Calculated properties

compound & symmetry & case & functional & remark & result \\
\hline
a-InGaZnO (In:Ga:Zn = 5:1:6) & - & Zn atom (neighbours O at 1.92, 1.95, 2.05 and 2.12 Å; nearest metal Zn at 2.80 Å; 2.23 Å from the defect) at interstitial H (charge +1; as a hydroxyl; nearest metals Zn at 2.2 Å, In at 2.5 Å, Zn at 2.5 Å, In at 2.5 Å and In at 2.6 Å) & LAK ΔSCF on r²SCAN geometries & not checked against measurements; a learned potential made the glass; without the cell's charged background, about 0.2 eV higher per unit of positive charge & Zn 2p BE shift vs. mean Zn BE of the defect-free film 0.45 eV \\
a-SiBCN containing 8 at.% H (Si28B24N54C8H10 cell) & - & reaction B-C + CH3OH → B-OCH3 + H-C of one molecule with one B-C bond, scission of one typical 1.6 Å bond, first shell of attacked B: 2 N + 1 C, of departing C: 4 B, B–C–B angles involving this bond 108°, 118° and 119° & r²SCAN+rVV10 & this method missed its lab check on reaction energies; the glass is a bond-switching model; this glass's gap and easiest reactions may be those of defects & reaction energy relative to the gas-phase molecule and the pristine glass (negative = exothermic) 0.67 eV \\
thermal-mode ALD Ru on Ru(10-15) (precursor: Ru(Me-amd)2(CO)2, co-reactant: CH3OH) & - & doses: 10 Pa for 2 s then 100 Pa for 10 s, with 5 s purges, Me-amd: N,N'-dimethylacetamidinate & a mean-field microkinetic model on RPBE//rev-vdW-DF2 (worse than guessing on published processes) & this model missed its lab check; every site acts as a step edge in the model; the precursor already loosens a ligand as it lands; the model has no sink for the precursor's carbon, so any that stays limits growth; unlimited, CVD-like growth from an endless supply of gas, with solid C favoured; not yet steady & net number of Ru atoms deposited per unit area per cycle at 200 °C 2.9 atoms/nm² \\
an extra Sb atom in amorphous sp²-bonded BN & - & Fermi level at mid-gap & r²SCAN+rVV10 on r²SCAN geometries & not checked against measurements; the glass is a bond-switching model; the guest binds to a flaw of the glass in some cells & thermodynamically stable charge state 0.00 e \\
ring fragment cyclo[C(CHC)CCHCHCH] adsorbed on the Al-terminated Ni2Al3(10-11) facet & - & - & rev-vdW-DF2 & - & shortest C–Al bond length between adsorbate and surface 1.97 Å; longest carbon-carbon bond length in the adsorbate 1.46 Å \\
HfSiO4 & I41/amd & Y on Hf's site next to a vacancy of O, charge -1, atom: Hf with 7 O at 2.09 to 2.26 Å, 2.3 Å from the defect & r²SCAN & - & ground-state q_Bader(Hf) 2.64 e; Δq_Bader(Hf) relative to the pristine bulk -0.10 e \\
InGaZnO4 (R3m) with Br on 1.56% of the O sites (7.7×10²⁰ cm⁻³) & - & crystal with Ga and Zn in separate layers, periodic array of neutral dopants, site beside 1 Ga and 3 Zn, at the undoped r2SCAN lattice, no spin-orbit coupling & LAK on r²SCAN geometries & not checked against measurements & rigid-band EF − E_CBM of the pure host at equal electron concentration 0.971 eV; electronic density of states at EF from the undoped band structure, rigidly filled with the same number of conduction electrons 1.5e+21 per eV per cm³ \\
θ-CuAl2(101) (Al/Cu termination) with a CN adlayer & - & supercell area of 1.41 nm² & RPBE//rev-vdW-DF2 & not checked against measurements; the surface itself rearranges & Ē_f per adsorbate (θ = 4.3 nm⁻², zero of energy: CH4(g), NH3(g), H2(g)) 2.77 eV \\
Al(111) clean surface & - & reaction WCl5 → WCl4* + Cl* (dissociative adsorption), 1.10 nm² supercell & RPBE//r²SCAN+rVV10 & not checked against measurements & adsorption energy of the reactant before it reacts (negative values mean binding) -1.33 eV; ΔE_rxn from the separated reactants to the product -1.63 eV; E(product, best site found) − E(separated reactants) -1.89 eV \\
gaseous SiH3(OEt) & - & name: ethoxysilane & binary-encounter-Bethe (BEB) theory on Hartree-Fock orbitals with an ωB97M-V threshold & this method missed its lab check & maximum total electron-impact ionization cross section 10.7 Å² \\
wurtzite beryllium oxide & - & H at an interstitial site neighboring B incorporated on the Be sublattice, charge state -2 & r²SCAN & such values missed their lab check & initial-state O 1s core-level binding-energy shift relative to the perfect crystal (single atom 1.8 Å from the defect center, lower value of the 2 inequivalent sites at that distance) -0.89 eV; initial-state O 1s core-level binding energy shift relative to the pristine crystal for an atom 1.8 Å from the defect center (higher value of 2 inequivalent site types at that distance) -0.72 eV; O 1s XPS binding energy shift from the pristine host (initial-state approximation, one atom 2.1 Å away from the defect center) -3.46 eV; O 1s XPS binding energy shift from the pristine host (initial-state approximation, one atom 2.3 Å away from the defect center) -2.92 eV; O 1s XPS binding energy shift from the pristine host (initial-state approximation, one atom 2.8 Å away from the defect center) -1.08 eV; O 1s XPS binding energy shift from the pristine host (initial-state approximation, one atom 3.1 Å away from the defect center) -1.04 eV \\
InGaZnO4 & P2/m & Hf on In's site next to a vacancy of Ga, with its cations ordered, on the In site with 6 O neighbours at a mean 2.19 Å, net spin 1 μB at charge -1 and 0 μB at charge -2 & DD-r²SCAN + one-dimensional multiphonon theory with HSE06 coupling & depends on where the coupling is taken; such values missed their lab check badly, and real capture can be far faster & electron trapping cross-section at room temperature, direct multiphonon mechanism, trap charge -1 before capture 8.2e-18 cm² \\
cubic rocksalt (B1) Al0.75Sc0.25N with calcium and silicon substituting 2.08% and 2.08% of the cations, respectively & - & σ = 0, single SQS configuration, Al34Sc12SiCaN48 & GGA-PBEsol & not checked against measurements & a-axis lattice constant 4.186 Å \\
HfZrO4 & Pc & Ti on Hf's site next to Y on Zr's site, polar orthorhombic phase, Hf and Zr in alternate (001) planes, charge 0, spin 1/2, about C1 symmetry, nucleus: Y with 8 O at 2.16 to 3.02 Å, part of the defect, 2.38 Å from the atom with the most spin & DD-PBE0 on HSE06 geometries & hardly checked against measurements for such a metal; a lower, rearranged state exists; the isotropic part lacks core polarization & ⁸⁹Y isotropic hyperfine coupling constant 0.56 MHz; ⁸⁹Y dipolar hyperfine coupling constant T (A∥ = A_iso + 2T) -0.47 MHz \\
diamond (carbon) & - & substitutional S impurity neighboring a substitutional Mg impurity, charge -1, spin 1/2, about Cs symmetry, nucleus: C with 4 C at 1.47 to 1.57 Å, 2.89 Å from the atom with the most spin, mean of 2 alike & r²SCAN on HSE06 geometries & this charge is never the stable one; probably depends on the cell's size & site spin magnetisation (Voronoi-cell integration) 0.006 electrons \\
tungsten & Im-3m & manganese impurity atom on the (110) facet, (5 4 -1) vicinal slab, no reconstruction, steps ∥ [1-11], terraces 11.6 Å across, 1 step-bound Mn adatom/8.2 Å of step & GGA-PBEsol & - & height h above the ideal (unrelaxed) step edge -0.25 Å; lateral position relative to the bulk-terminated step edge (lower-terrace side positive) 2.41 Å; d_min(Mn-W) 2.50 Å \\
Si dangling bond backed by three C near the nitrided SiO2/4H-SiC interface on the polar faces & - & 0.7 Å into the 4H-SiC from interface 1, the Si face, (0001), of 4H-SiC against nitrided SiO2, total charge 0, reaction: Si-H + HCl → Si-Cl + H2 & HSE & one path at one site in one model; not checked against measurements & relative energy of the initial configuration (zero: neutral passivated defect alone + gaseous HCl) 1.63 eV; ΔETS relative to a lone neutral passivated DB and HCl gas 2.79 eV; reaction energy for infinitely separated reactants and products -0.27 eV \\
single Zn-for-B substitution adjacent to adsorbed atomic hydrogen in a monolayer of hexagonal BN in vacuum & - & - & HSE & such sites, shapes and spins missed their lab check & distance from H to the nearest Zn atom, charge state q = -2 1.60 Å; q_Bader(H), charge state -2 -0.53 e \\
a-GaZnO (Ga:Zn = 1:2) & - & Zn atom (bonded to 4 O; 2.84 Å from the defect) at an O vacancy (charge +2; the missing O was bonded to 4 Zn; nearest metals Zn at 2.4 Å, Zn at 2.5 Å, Zn at 2.7 Å, Zn at 2.8 Å and Zn at 3.2 Å) & r²SCAN & not checked against measurements; a learned potential made the glass; without the cell's charged background, about 0.2 eV higher per unit of positive charge; with the core hole its sign may differ & Zn 1s binding energy shift in the initial-state approximation, relative to the Zn mean in the pristine film 0.12 eV; Zn 1s binding energy shift without final-state effects, relative to the same atom in the absence of the defect 0.34 eV \\
As2Se3 (amorphous) & - & reaction As-Se + HF → As-F + H-Se of one molecule with one As-Se bond, 3 typical bonds, averaged & r²SCAN on r²SCAN+rVV10 geometries & the same calculation in r2SCAN+rVV10 missed its lab check on reaction energies; a learned potential made the glass & reaction energy relative to the gas-phase molecule and the pristine glass (negative = exothermic) 0.55 eV \\
β-silicon nitride & P63/m & C incorporated on the Si sublattice neighboring C incorporated on the Si sublattice, lowest-energy structure taken separately for each charge & HSE & the pair may not be bound; not checked against measurements & V_rel (q = 0) -9.9 Å³; formation energy sensitivity to equibiaxial tensile strain in the (001) plane for the defect with charge 0, ∂E_form/∂ε 186 meV/%; strain sensitivity of the defect formation energy under [100] uniaxial tensile stress, signed minimum over orientations (q = 0) 11 meV/%; maximum ∂E_form/∂ε over orientations, uniaxial tension along [100] with lateral relaxation, charge state 0 124 meV/% \\
4H-silicon carbide & - & Ge incorporated on the Si sublattice neighboring B incorporated on the Si sublattice, 4H polytype, charge 0, spin 1/2, on the hexagonal site of Si and the hexagonal site of Si, about C1 symmetry, nucleus: C with 3 Si at 1.86 Å, with the most spin & r²SCAN on HSE06 geometries & - & site spin magnetisation (Voronoi-cell integration) 0.564 electrons \\
wurtzite AlN(0001) film sandwiched between O-terminated IrO2(101) electrodes under short-circuit conditions & - & 8 cation planes thick, rutile IrO2 strained to fit the film, single domain, polarized from bottom to top, with one N vacancy in the outermost layer at the top interface, one per 50 Å², neutral cell, planes counted from the interface that the polarization points away from & r²SCAN+rVV10 & not checked against measurements; an electrode reconstructed & out-of-plane polar cation–anion displacement δz in cation plane 7 0.59 Å; out-of-plane polar cation–anion displacement δz in cation plane 8 0.63 Å \\
amino-functionalized (001) facet of monoclinic-phase HfO2, carrying 3.8 NH2 bridges and 3.8 OH bridges per nm² & - & Cl atom (bonded to Hf of the surface; accepting an H bond from N) of reacted Cl2 (split into Cl (on Hf) and Cl (on N)), θ = 0.95 nm⁻² & HSE06 ΔSCF on r²SCAN+rVV10 geometries & its lab check passed, but had no case like this; the surface is metastable, as it has a lower form; other products may be lower & EB(Cl 2p3/2) (adsorbate-free surface E_vac = 0, calibrated to one experimental line) 202.16 eV \\